Simulation summary

Calculations on RbCrV<sub>2</sub>O<sub>7</sub> (P2<sub>1</sub>/c) with r²SCAN+U yield a density of 3.45 g/cm³ and an energy above competing phases of -11 meV/atom.
With DFT-r2SCAN, we obtain for YTa<sub>3</sub>N<sub>6</sub> (P2<sub>1</sub>/m) a net magnetic moment of 0.0 μB/atom.
With r²SCANh, of the electrons alone, at long wavelengths, we obtain for BeCdSi2P4 (I-4) a birefringence of 0.025 and a refractive index of 2.977.
With DFT-PBEsol, we obtain for LaMg<sub>2</sub>Bi<sub>2</sub> (P-3m1) a shear modulus of 18 GPa and a Young's modulus of 47 GPa.